Simulation summary

1. BeHg$_{4}$Se$_{5}$ [I$\bar{4}$, tetragonal]: B1WC computed band gap 0.5 eV
2. In$_{2}$SnSe$_{3}$ [P2$_{1}$/m, monoclinic]: DFT-LDA computed band gap 0.0 eV
3. C6H15N3O7 [P21], at 0.5 GPa: HISS computed smallest direct gap 6.254 eV
4. Ga$_{2}$S$_{2}$Te [I4$_{1}$md, tetragonal], +1% [100] uniaxial strain: DFT (r2SCAN) volume 26 Å³ per atom
5. Hf$_{6}$RuGa$_{2}$ [P$\bar{6}$2m, hexagonal], at 8 GPa: CHGNet 0.3.0 (machine-learned potential) volume 19 Å³ per atom
6. Nb3Se4 [P63/m]: r2SCAN+SOC energy of formation -1.0 eV per atom
7. LiAg2InCl6 [R3], on the lattice of LiAg2BiCl6: DFT (r2SCAN) mean distance to the nearest neighbour 2.513 Å, mean distance from the In site to its 6 nearest neighbours 2.555 Å
8. InAlZnO$_{4}$ [R3m, rhombohedral], cell parameters taken from InGaZnO$_{4}$: DFT-LDA computed smallest direct gap 1.694 eV
9. Ba$_{2}$LaTaO$_{6}$ [R$\bar{3}$, rhombohedral], (11$\bar{2}$0) in-plane biaxial strain of -0.5%: DFT (PBEsol) (remark: doubtful: the cells may differ in a second way, such as a distortion that only some of them made, so their differences needn't come from the stated change) mean electron mass 0.75 electron masses
10. Cr4InTe8 [F-43m], spins tetrahedral: DFT (PBEsol) net moment 0.0 μB per atom
11. Ca$_{4}$PtAg [C2/c, monoclinic], (001) in-plane biaxial strain of +1.6%: DFT (r2SCAN) computed band gap 0.0 eV
12. Cu2SiS4 [I-42m]: SOGGA energy of formation -0.4 eV per atom
13. V$_{2}$Cr$_{2}$Al$_{5}$ [Immm, orthorhombic], (001) in-plane biaxial strain of +2%: DFT (PBEsol) lattice constant a 3.768 Å, lattice constant b 8.275 Å, lattice constant c 8.196 Å, density 4.429 g/cm³, mean distance to the nearest neighbour 2.594 Å, longest distance from V to its first shell of neighbours 2.931 Å
14. MgMn$_{2}$SeTe$_{2}$ [Immm, orthorhombic]: DFT (r2SCAN) (remark: not the ground state) volume 24 Å³ per atom
15. NiRh7Pd2 [C2]: DFT (PBEsol) shortest distance from Ni to its first shell of neighbours 2.605 Å, longest distance from Ni to its first shell of neighbours 2.671 Å
16. Rb2TeO2F4 [I4/m], -0.75% uniaxial strain along [100]: DD-r2SCANH onset of strong absorption (10 per μm) 9.602 eV, reflectance at 589 nm 2.838 %, refractive index at 589 nm 1.405, extinction coefficient at 589 nm 0.000, refractive index at 193 nm 1.461, extinction coefficient at 193 nm 0.000
17. WMoS4 [P-6m2]: rev-vdW-DF2 bulk modulus 59 GPa
18. SrCaTe4 [P4/nbm], +1.6% uniaxial strain along [110]: PET-OMat-S (machine-learned potential) volume 34 Å³ per atom
19. Sr$_{5}$PbS$_{6}$ [P$\bar{3}$1m, trigonal]: DFT (PBEsol) (remark: without LO-TO splitting) top optical phonon 246 cm⁻¹
20. Hg2Zn5O7 [I-4m2]: DFT (r2SCAN) lowest optical phonon at the zone centre (negative if imaginary) -39.52 cm⁻¹
21. sulfur [C2/c, monoclinic]: HSE06+D3 computed band gap 3.2 eV [lab value: S (Fddd): band gap 2.65 eV (direct)]
22. Ca$_{2}$Pd$_{4}$AgSb$_{3}$ [P$\bar{4}$m2, tetragonal]: PET-OMat-S (machine-learned potential) bulk modulus 80 GPa
23. CdZnTe$_{2}$ [P3m1, trigonal]: Stillinger-Weber (force field) volume 31 Å³ per atom
24. Hf2PdN [Cmcm]: DFT (PBEsol) elastic Debye temperature 328.2 K